[DFT (LDA)] α-PbO2-type TiO2 with 4 P for Ti and 1 Ti vacancy in 16 formula units, energetically preferred among sampled configurations, mechanically free (remark: the same calculation in r2SCAN+rVV10 missed its lab check; the rutile cell can't hold a distortion that may lower it; the α-PbO2-type cell is partly reconstructed; these methods wrongly put other TiO2 phases below rutile; the α-PbO2-type cell's phonons weren't tested): ΔE vs. rutile = -77.2 meV per formula unit
[DFT-PBEsol] anatase TiO2 with 1 Ga for Ti and 1 Cl for O in 16 formula units, lowest arrangement found, stress-free (remark: the same calculation in r2SCAN+rVV10 missed its lab check; the rutile cell can't hold a distortion that may lower it; these methods wrongly put other TiO2 phases below rutile): ΔE vs. rutile = -27.0 meV per formula unit